HSE06 predicts that Ta on B's site in BN (F-43m) (neutral, 2 unpaired electrons) (remark: the force constants are rough) has a Ta self-force constant (same in all directions) of 35.0 eV/Å².